Calculated properties

1. ordered Si₀.₅Ge₀.₁₂₅Sn₀.₃₇₅ in Cm: DFT (PBEsol) density of electronic states g(E) within roughly 0.4 eV on either side of the Fermi level 0.119 states/eV per atom
2. ordered Hg₀.₃₇₅Zn₀.₆₂₅S in Pm, neutral Hg vacancy defect (site 1 of 3), 32-atom cell: EV93 (remark: doubtful: the moment doesn't fit the electron count, so bands are partly filled on this k-mesh) net spin magnetisation per cell 0.891 Bohr magnetons, maximum site-projected spin moment 0.209 Bohr magnetons
3. Ti2MnPt2PdAl2 in P-4m2, neutral Pt-on-Pd antisite, 32-atom cell, from the pure elements: GAM (remark: doubtful: it includes the strain energy of another functional's geometry) energy of formation -0.3 eV
4. Nb₂Ti₃C₄ in C2/m, Si at the C position (next to 1 Nb and 5 Ti), 1 in 12: HLE17 density of electronic states g(E) within roughly 0.4 eV on either side of the Fermi level 0.426 states/eV per atom
5. CaGe₂O₅ in P1̄, Mn at the Ge position (site 3 of 3), 1 in 8: r2SCAN+rVV10 net spin magnetisation per cell 3 Bohr magnetons, maximum site-projected spin moment 2.401 Bohr magnetons
6. CdZn₂Pd₃Y₃ in Amm2: hybrid DFT (HSE06) calculated E_g 0.0 eV
7. Ga₂Pd₅YLa in P4/mmm: optB88-vdW density of electronic states g(E) within roughly 0.4 eV on either side of the Fermi level 0.513 states/eV per atom
8. AlCuIrHf in F4̄3m, vanadium at the Hf position, 1 in 8: r2SCAN+SOC density of electronic states g(E) within roughly 0.4 eV on either side of the Fermi level 0.526 states/eV per atom
9. AuV₄SiC₂ in P6̄m2, (112̄0) surface plane, 5.8 Å film: DFT (r2SCAN) mean nearest-neighbour distance 2.111 Å, film thickness measured between the outermost atomic centers 4.501 Å, shortest interatomic distance 1.888 Å
10. double perovskite RuLa₂LiO₆, neutral H in an interstitial position, 40-atom cell: HISS (remark: not the ground state; doubtful) calculated largest energy gap near the Fermi level 1.998 eV
11. ScPS₄, neutral S vacancy defect (site 4 of 4) in a sheet, 36-atom cell, from the pure elements: hybrid DFT (HSE06) energy of formation 1.5 eV
12. MoZrHfN₃ in P6̄m2, Ta at the Zr position (site 1 of 2), 1 in 8: BEEF-vdW (remark: doubtful: it includes the strain energy of another functional's geometry) ΔE_sub 1.1 eV
13. Zn₃RhCa₂ in R3̄m, neutral antisite Rh on the Ca sublattice, 24-atom cell, from the pure elements: r2SCAN-L energy of formation 0.2 eV
14. SnCo₂Zr₂ in Cmmm, (100) surface plane, 7.8 Å film: DFT (LDA) density of electronic states g(E) within roughly 0.2 eV on either side of the Fermi level 0.797 states/eV per atom
15. MoTaHf₂Ge₂ in Pmc2₁: BEEF-vdW density of electronic states g(E) within roughly 0.4 eV on either side of the Fermi level 0.302 states/eV per atom, ΔE_mix vs. Pnma HfMoGe and Pnma HfTaGe -42.67 meV per atom
16. alpha2-AlTi₃, (101̄1) surface plane, 16.8 Å film: EAM (force field) E_surf 1.5 J m-2
17. TiSn2Pt2Se10, neutral Se vacancy (next to 1 Pt and 2 Sn) in a sheet, 30-atom cell, from the pure elements: r2SCAN+D3(BJ)-ATM (remark: doubtful: it includes the strain energy of another functional's geometry) energy of formation 1.9 eV
18. AlCuCoTa in P4mm, Fe at the Co position, 1 in 8: HSE12s density of electronic states g(E) within roughly 0.4 eV on either side of the Fermi level 0.391 states/eV per atom
19. Al2O3 in P63/mmc, neutral Al vacancy (6-fold site), 40-atom cell, Al-rich: vdW-DF-C09 (remark: doubtful: it includes the strain energy of another functional's geometry) energy of formation 11.8 eV
20. PdRhHf₄ in Cmmm, (100) surface plane, 6.9 Å film: DFT (r2SCAN) mean nearest-neighbour distance 2.737 Å, film thickness measured between the outermost atomic centers 4.565 Å, shortest interatomic distance 2.681 Å
21. Si₆CGe₅ in C222, neutral O in an interstitial position, 24-atom cell, from the pure elements: mBEEF (remark: doubtful: it includes the strain energy of another functional's geometry) energy of formation -2.3 eV
22. IrNaK₂H₆ in Fm3̄m, (110) surface plane, 5.7 Å film: HISS calculated E_g 3.7 eV
23. Al2SiSe in I-42d, (110) surface, 4.0 Å film: r2SCAN+D3(BJ) (remark: doubtful: it includes the strain energy of another functional's geometry) E_surf 0.7 J m-2
24. InCo₈ in I4/mmm: DFT (r2SCAN) magnetic moment per atom 1.6 μB/atom